DFT results

## Ti in place of one Ni atom 1.4 Å below the Al-terminated NiAl(100) surface
RPBE on rescaled rev-vdW-DF2 geometries results
remark: the same calculation in rev-vdW-DF2 missed its lab check on pure metals; metastable, as a structure with a displaced host atom lies lower
segregation energy (from the like site 4.3 Å deep, negative if this site is favored): -0.65 eV